Calculated properties

## monoclinic W2O2Cl5F in C2/m, #12
rVV10 results
N(E) within ~0.4 eV of E_F: 0.621 states/eV per atom
modulus of rigidity (Hill average): 23.23 GPa
E_VRH: 57.00 GPa
highest zone-center phonon frequency of the computed cell: 782.8 cm^-1
ν (Hill average): 0.227

## tetragonal ordered Ba1.5Ca0.5Mg in P4/mmm, #123
SCAN results
calculated band gap: 0.00 eV

## tetragonal MgBeZn2O4 in I-42m, #121
PBE0 results
cell volume per atom: 10.4 Å3/atom

## NiPtCu8 in P4/m
HSE06 hybrid DFT results
cell volume per atom: 12.2 Å3/atom

## hexagonal Ta2Al in P63/mmc, #194
rev-vdW-DF2 results
cell volume per atom: 17.0 Å3/atom

## ScInGaN3 in P3m1
DFT (PBEsol) results
directionally averaged long-wavelength refractive index: 3.073

## orthorhombic CdZn4S3Te2 in Imm2, #44
Stillinger-Weber (force field) results
K_0: 80 GPa

## tetragonal Au2CuSbSe4 in I-42m, #121, under 2 GPa pressure
HSE06 hybrid DFT results
N(E) within ~0.2 eV of E_F: 0.045 states/eV per atom

## hexagonal ZrO, uniaxial strain ε = +1.6% along [1-100]
HSE12 results
wavenumber of the lowest-lying optical phonon at the Brillouin zone centre (negative if imaginary): 197.4 cm^-1

## hexagonal Ti6CuTe2 in P-62m, #189
r2SCAN meta-GGA results
remark: doubtful
intrinsic resistivity at 300 K: 56.2 μΩ·cm

## Ta2Ti4C3 in P3m1
DFT (PBEsol) results
N(E) within ~0.2 eV of E_F: 0.961 states/eV per atom

## TiRu2IrAl2 in Cmmm
optB88-vdW results
N(E) within ~0.2 eV of E_F: 0.351 states/eV per atom